Q: What does r²SCAN+rVV10 give for an Al atom (in AlCl2; bonded to 2 Cl, and to 2 O of the surface) of reacted AlCl3 (split into AlCl2 (on O and Zn) and Cl (on Zn)) on hydroxyl-covered wurtzite-type ZnO(0001) bearing 5.6 bridge-bonded OH groups per square nanometer (surface concentration Γ = 0.92 nm⁻²) (remark: the slab has an unscreened polarization field; other products may be lower)?
A: The minimum Al–Cl bond length is 2.10 Å, the maximum bond distance r$_{max}$(Al–Cl) is 2.22 Å, the bond length between adsorbate Al and surface O is 1.75 Å and the height z (z = 0 at the top heavy atom of the adsorbate-free surface) is 1.4 Å.

Q: What does r²SCAN+rVV10 + harmonic transition-state theory on rescaled r²SCAN geometries and vibrations give for sulfur interstitial migration in Pt (space group No. 225) (p(H$_{2}$S) = p(H$_{2}$) = 1 bar, assuming a dilute solution and no compound formation) (remark: not checked against measurements; run without spin, though r2SCAN would give the crystal moments; the small cell strains the interstitial, raising its energy; the small cell strains the saddle, raising its energy)?
A: The base-10 logarithm of the permeability in atoms per meter per second at 100 °C is -28.4, the base-10 logarithm of the permeability in atoms per meter per second at 400 °C is -7.0 and the base-10 logarithm of the permeability in atoms per meter per second at 800 °C is 3.1.